Computed values

CuZr4O2 (P6_3/mmc) by DFT-r2SCAN => mass per unit volume 6.95 g/cm^3, formation energy with respect to competing phases 216 meV atom⁻¹, atomization energy per atom 6.15 eV per atom, density of states at the Fermi level 0.45 per eV per atom
PbLi2SiO4 (I-42m) by DFT-r2SCAN => modulus of elasticity in shear 22 GPa, tensile modulus 60 GPa
C15 ScAl2 (Fd-3m), (110) surface by DFT-r2SCAN => WF 4.16 eV
DyCdIn (P-62m), (11-21) surface by DFT-r2SCAN => r2SCAN-calculated hydrogen adsorption energy ΔE_H -0.745 eV, CO adsorption energy using the regularized-restored SCAN (r²SCAN) functional -1.53 eV, E_ads(H) − E_ads(CO) (r²SCAN) 0.78 eV